DFT results

TiPd₁₂Ag₃ (space group P4/mmm, #123)
functional: DFT (r2SCAN)
mean Ti Bader volume: 9.4 Å3
mean Pd Bader volume: 15.9 Å3
mean Ag Bader volume: 15.0 Å3